{"formula": "hydroxylated α-Al2O3(0001) slab carrying 15.3 bridging OH groups per square nanometer of surface", "case": "Sn atom (in F3Sn; bonded to 3 F, and to 2 O of the surface) of reacted SnF4 (split into F3HOSn (with OH from the slab, on O) and F (on Al)), coverage 0.73 × 10¹⁴ cm⁻²", "xc": "r2SCAN+rVV10", "remark": "other products may be lower", "minimum bond distance r_min(Sn–F) [angstrom]": 1.92, "length of the longest tin–fluorine bond [angstrom]": 1.98, "minimum Sn–O bond distance to the substrate [angstrom]": 1.94, "maximum bond length r_max(Sn–O_surf) [angstrom]": 2.07, "z coordinate relative to the highest non-hydrogen atom of the slab without adsorbate [angstrom]": 2.2}